Simulation summary

MoCl5 adsorbed on a full inhibitor layer of aniline (bound by aniline → C6H6N* + H*; 1.4 per nm²), less one molecule per cell, on SiO2 (amorphous, dried, strained exposed Si, 1.4 free OH/nm²) (lateral cell area 1.45 nm², under 10 Pa of gas) was studied in transition-state theory on optB88-vdW//r²SCAN+rVV10 (remark: not checked against measurements; one patch of a glass that a learned potential made; the slab has a lower form; with estimated vibrations), where its log10 θeq of the intact molecule at 400 °C, neglecting reactions equals -6.8.
Within DFT-PBEsol, w-GaN:Lu with Lu at 8.33% of cation sites ((0001) thin film, -1% epitaxial strain, one Ga44Lu4N48 SQS supercell, lowest unconstrained path found for ferroelectric switching of 48 f.u.) (remark: not checked against measurements) is found to have a ΔEsw (switching barrier) of 105.2 meV per formula unit.
Within r²SCAN+rVV10, the m-HfO2(-111)-supported W_3 cluster (bare support) (remark: this method missed its lab check; reactions weren't searched for, so a lower one may exist) is found to have a relative energy of the surface-bond-cleaving geometry versus the lowest-lying intact geometry of -0.26 eV.
Ti(CH3)Cl3 adsorbed on N/Ti-terminated TiN(100) was studied in optB88-vdW//rev-vdW-DF2 (remark: the same calculation in rev-vdW-DF2 missed its lab check), where its energy of adsorption (negative = exothermic) equals -3.59 eV and its energy of formation from Ti(s), CH4(g), HCl(g) and H2(g) equals -6.76 eV.
Within scalar-relativistic Hartree-Fock, an isolated B⁰–Cl⁰ atom pair (lowest state identified, atoms colliding head-on, vs. initial relative kinetic energy) (remark: not checked against measurements) is found to have a minimum internuclear distance at a collision energy of 1 eV of 1.289 Å, a minimum internuclear distance at a collision energy of 3 eV of 1.236 Å, a minimum internuclear distance at a collision energy of 10 eV of 1.119 Å, a minimum internuclear distance at a collision energy of 30 eV of 0.953 Å, a minimum internuclear distance at a collision energy of 100 eV of 0.709 Å and a minimum internuclear distance at a collision energy of 300 eV of 0.4715 Å.
Within optB88-vdW//rev-vdW-DF2, CH3CH2CH2CH3* dissociation to CH3CH2CH2CH2* + H* at the (10-11) surface of ruthenium (remark: not checked against measurements) is found to have a ΔE_rxn (species adsorbed separately) of -0.26 eV.
Al0.75Sc0.25N, layered hexagonal, buckling suppressed by constraint, Ga dopant on 16.7% of cation sites (wz (0001) in-plane lattice, ε∥ = -2%, 1 SQS, Al28Sc12Ga8N48) was studied in DFT (LDA) (remark: not checked against measurements), where its energy above the wurtzite film equals 452.7 meV per formula unit.
Within ωB97X-D3(BJ), gaseous InMe2(nPr)⁻ (doublet, anion of: dimethyl(propyl)indium) is found to have a zero-point energy correction of 4.399 eV.